At the HSE level, a F dopant on a S site in CdBeS2 (cadmium beryllium sulfide) (space group Pna21, #33) (site 4a at 0.05 0.6 0.66) (remark: further charges may be stable) shows a transition level above valence band (+1/-1) of 2.40 eV and a transition level below conduction band (+1/-1) of 1.19 eV. At the r²SCAN with HSE06 band edges level, a Ba-on-Zr antisite in BaZr4P6O24 (space group R-3, #148) (site 6c at 0 0 0.15) (remark: further charges may be stable) shows a unpaired electrons (charge -1) of 1 and a unpaired electrons (charge -2) of 0.00. According to r²SCAN, the (0 0 1) surface of Ta2NbC3 (tantalum niobium carbide) (space group Immm, #71) (terminated by a half-occupied layer of NbC over TaC) has a work function of 3.61 eV. At the HSE level, a substitutionally disordered alloy of SnS1−xSex (x = 0.375) (space group Pnma, #62) shows a gaps to the conduction edge at other points (Γ) of 1.41 eV and a gaps to the conduction edge at other points (near k = (0, 0.49, 0.12)) of 1.46 eV.